DFT results

r2SCAN+rVV10 predicts that Fr4RuO4 (space group I4/m) has an average net Bader charge per Fr atom of 0.82 e, an average net Bader charge per Ru atom of 1.42 e and an average net Bader charge per O atom of -1.18 e.

r2SCAN+rVV10 gives K3ZnCl5 (space group I4/mcm, No. 140) an atomic volume of 26.6 Å3/atom.

r2SCAN predicts that La2Pt2Zn3 (space group C2/m, No. 12) has a n(Zn 3d) per atom summed over filled states of 10 and a centroid of the occupied Zn 3d PDOS (EF = 0) of -7.42 eV.

r2SCAN+rVV10 shifted to the HSE06 gap gives Rb2NpCl4F2 (space group C2/m) a zero-frequency electronic refractive index of 1.64, an ε∞ of 2.70, an index of refraction at 589 nm of 1.66, a long-wavelength refractive-index anisotropy of 0.076, a birefringence Δn at 589 nm of 0.084 and an Abbe value of 49.

r2SCAN gives FeZn2Ga (space group I4/mmm, No. 139) a bare intraband plasma frequency ħω_p of 3.13 eV, a minimum unscreened ħω_p over polarizations of 2.86 eV, a first (lowest) plasmon energy of 15.02 eV, a solar-weighted absorptance of an optically thick sample of 41 %, a visible light transmittance of a 10 nm film of 12 % and a width of the energy range where the principal components of Re ε differ in sign of 0.00 eV.

r2SCAN predicts that WCr3 (space group P4/mmm, No. 123) has an interband ε2 averaged over 800–2500 nm of 18.

r2SCAN gives BaRhAuP (space group P4/nmm, No. 129) a N(EF) with SOC of 0.49 per eV per atom.

r2SCAN gives NiAu2 (space group I4/mmm, No. 139) a computed Eg^SOC of 0.00 eV.

r2SCAN gives V4Mn3Fe (space group Pmmm, No. 47) a reflectance dip wavelength of 480 nm and a minimum reflectance of the dip of 47 %.

r2SCAN+rVV10 predicts that C17H15N3O3 (space group Cc, No. 9) has a ΔHf of -0.07 eV/atom.

r2SCAN+rVV10 shifted to the HSE06 gap gives C13H11ClO3 (space group P21, No. 4) a zero-frequency electronic refractive index of 1.84, an ε∞ of 3.40, an index of refraction at 589 nm of 1.95, a long-wavelength refractive-index anisotropy of 0.117, a birefringence Δn at 589 nm of 0.214 and an Abbe value of 8.0.

r2SCAN gives BiRe3O12 (space group R3c, No. 161) an absolute value of eQV_zz/h at the rhenium nucleus of 481 MHz and a frequency of the uppermost Re NQR line of 136 MHz.